| crystal | space group | case | functional | remark | energy of formation [eV/atom] |
|---|---|---|---|---|---|
| Ga2Te5 | #36 | - | TM | doubtful: it includes the strain energy of another functional's geometry | -0.24 |
| Pb2Ca2SbBiS | #107 | - | PBEsol | - | -0.64 |
| MnPt4Fe2Co3 | P2/m | - | PBEsol | - | -0.08 |
| LaScGa2 | #123 | - | optPBE-vdW | doubtful: it includes the strain energy of another functional's geometry | -0.59 |
| SnWMoSe3S3 | #8 | - | r2SCAN+rVV10 | doubtful: it includes the strain energy of another functional's geometry | -0.52 |
| Hf2PtSe4Te2 | #8 | atomically thin sheet, 1 monolayer | SCAN | doubtful: it includes the strain energy of another functional's geometry | -0.92 |
| TaW2Mo | #71 | - | LDA | doubtful: it includes the strain energy of another functional's geometry | -0.10 |
| Hf5Zn3 | P4/mmm | - | PBEsol | - | -0.19 |
| Li2Sc2Ti3RuO12 | #1 | - | PBEsol | - | -2.82 |
| Cu2Ge | P4/nmm | - | HSE06 | doubtful: it includes the strain energy of another functional's geometry | 0.07 |
| Zr3S2Te2Se2 | #1 | - | LDA | doubtful: it includes the strain energy of another functional's geometry | -1.29 |
| HfZrN | #156 | - | BLYP | doubtful: it includes the strain energy of another functional's geometry | -1.16 |